compound	symmetry	theory	ΔEf [eV per atom]
LuSe3	Cmcm	rev-vdW-DF2	-1.1
orthorhombic MgCdZn2O4	Cmmm, no. 65	PBEsol	-1.6